We ran TASK on interstitial C near the interface between nitrided SiO2 and the polar faces of 4H-SiC (0.6 Å into the amorphous SiO2 from interface 2, the C face, (000-1), of 4H-SiC against nitrided SiO2, bonded to 1 N + 1 O + 1 Si at charge +2, bonded to 1 N + 1 O + 2 Si at charge -2) (remark: one site in one model; includes a wider rearrangement of the stack; the same calculation in HSE06 missed its lab check) and found that its thermodynamic charge-state transition energy (0/-1) measured from the valence band top of 4H-SiC is 2.73 eV.